Computed values

second intermediate in the aqueous cleavage of the Si-N bond of SiF3-NH2 (a cluster model of silicon nitride) by F⁻, 3 further explicit waters, etchant at 1 mol/L, associative path; at this point: adduct by ωB97M-V/SMD//B3LYP-D4 -> Wiberg bond index of the Si–N bond to the leaving group 0.63, IAO partial charge of the central Si 1.95 e, IAO partial charge of the leaving nitrogen atom -1.00 e, Wiberg bond order (WBO) of the new silicon–oxygen bond 0.34
first intermediate in the aqueous cleavage of the Si-N bond of Si(NH2)3-NHSiH3 (a cluster model of silicon nitride) by H2O2 (keeping its O-O bond), 3 further explicit waters, etchant at 1 mol/L, associative path; at this point: adduct by ωB97M-V/SMD//B3LYP-D4 -> Wiberg bond index of the Si–N bond to the leaving group 0.73, IAO partial charge of the central Si 1.71 e, IAO partial charge of the leaving nitrogen atom -1.18 e, Wiberg bond order (WBO) of the new silicon–oxygen bond 0.52
first transition state in the aqueous cleavage of the Si-N bond of Si(NHSiH3)3-NH2 (a cluster model of silicon nitride) by HF2⁻ with NH4⁺, 3 further explicit waters, etchant at 1 mol/L, its parts already together, associative path; at this point: Si-F forms by ωB97M-V/SMD//B3LYP-D4 -> Wiberg bond index of the Si–N bond to the leaving group 0.56, IAO partial charge of the central Si 1.75 e, IAO partial charge of the leaving nitrogen atom -0.79 e, Wiberg bond index of the forming Si–F bond 0.15
second saddle point on the pathway for aqueous-phase Si–N cleavage by H3PO4 in a Si(NH2)F2–NH2 cluster representing silicon nitride, 3 further explicit waters, etchant at 1 mol/L, associative path; at this point: H transfer by ωB97M-V/SMD//B3LYP-D4 -> Wiberg bond index of the Si–N bond to the leaving group 0.90, IAO partial charge of the central Si 1.92 e, IAO partial charge of the leaving nitrogen atom -1.04 e